Compound  System  Theory  Solution energy of Hf on the Ta site [eV]  Heat of solution of hafnium on the tantalum sublattice at the solubility limit [eV]  Volume change per Hf atom substituting for Ta [Å^3]
θ-TaN  Hf as a dilute alloying solute  PBEsol  -1.88  0.88  2.0